DFT results

MoTaAlC [P-6m2, hexagonal]
functional: WC
remark: doubtful: it includes the strain energy of another functional's geometry
formation energy: -0.4 eV/atom

face-centered cubic iridium, -0.75% uniaxial strain along [111]
functional: PET-OMAD-S (machine-learned potential)
energy relative to the unstrained cell: 1.813 meV/atom
uniaxial stress, positive in tension: -5.510 GPa

Mg2Hg4S3Se3 [P2/m]
functional: PBEsol
volume: 21 Å³/atom

VTaCN [P31m]
functional: PET-OMat-S (machine-learned potential)
formation energy: -0.6 eV/atom